{"compound": "trinickel silicide", "space_group": "Pm-3m", "system": "chromium interstitial migration", "method": "optB86b-vdW on r2SCAN geometries", "m_Cr at the TS [Bohr magnetons]": 0.8}